First-principles data

DFT-HSE06 run on C (Fd-3m), Br on C's site finished: Br–C nearest-neighbour bond length for charge 0 = 1.83 Å, displacement of Br from the lattice site in charge state 0 = 0.31 Å, Br–C nearest-neighbour bond length for charge -1 = 1.82 Å, displacement of Br from the lattice site in charge state -1 = 0.35 Å